We ran PBE on the (100) surface of InGa2PAs2 (space group I-4m2) (4.0 Å film) (remark: doubtful: it includes the strain energy of another functional's geometry) and found that its surface energy σ is 0.42 J m-2. When a (10-10)-oriented surface of NiAs-type nickel monotelluride (3.4 Å slab) is calculated with PBEsol, the surface energy σ is 0.62 J m-2. We ran PBEsol on a (11-20)-oriented surface of trigonal SnPbSSe (space group P3m1) (6.1 Å slab) and found that its surface energy σ is 0.39 J m-2. When a (110)-oriented surface of cubic lanthanum oxide fluoride (LaOF) (space group F-43m) (10.2 Å slab) is calculated with PBE, the surface energy σ is 0.67 J m-2. We ran LDA on a (11-20)-oriented surface of trigonal ordered Ga0.5Al0.5N (space group P3m1) (6.3 Å slab) (remark: doubtful: it includes the strain energy of another functional's geometry) and found that its surface energy σ is 2.18 J m-2. When a (0001)-oriented surface of β-trisilicon tetranitride (4.4 Å slab) is calculated with MACE-MPA-0 (machine-learned potential), the surface energy σ is 2.65 J m-2. As measured, Si3N4 (phase not stated) has a mean surface energy of 1.8 J/m² (powder, clean, not oxidised). When a (001)-oriented surface of PbCl2-type barium dichloride (4.7 Å slab) is calculated with PBEsol+D3 (remark: doubtful: it includes the strain energy of another functional's geometry), the surface energy σ is 0.33 J m-2. When the (100) surface of Hf3Ge2 (space group P4/mbm) (10.7 Å film) is calculated with PBE (remark: doubtful: it includes the strain energy of another functional's geometry), the surface energy σ is 2.16 J m-2. We ran PBE on the (11-20) surface of WMoN2 (space group P3m1) (5.6 Å film) (remark: doubtful: it includes the strain energy of another functional's geometry) and found that its surface energy σ is 2.40 J m-2. When a (001)-oriented surface of orthorhombic AgCu2Sn (space group Cmcm) (6.6 Å slab) is calculated with BLYP (remark: doubtful: it includes the strain energy of another functional's geometry), the surface energy σ is 0.35 J m-2. When a (001)-oriented surface of tetragonal sodium orthothiostannate (Na4SnS4) (space group P-421c) (10.5 Å slab) is calculated with WC (remark: doubtful: it includes the strain energy of another functional's geometry), the surface energy σ is 0.40 J m-2. When a (001)-oriented surface of B20 nickel monosilicide (8.9 Å slab) is calculated with r2SCAN (remark: doubtful: it includes the strain energy of another functional's geometry), the surface energy σ is 0.92 J m-2.